Calculated properties

Cs2(NO3)Cl (Pnma) was studied in r²SCAN+rVV10, where its bulk elastic modulus equals 19 GPa.

LiGa2SnSb (P-4m2) was studied in r²SCAN, where its elastic shear modulus equals 34 GPa and its Young modulus equals 84 GPa.